Computed values

| Formula | Functional | Shortest distance across [Å] | Interface dipole [eV] |
|---|---|---|---|
| Y3Ge5 (011)/BaTe3 (001) | r²SCAN+rVV10 | 2.62 | -0.790 |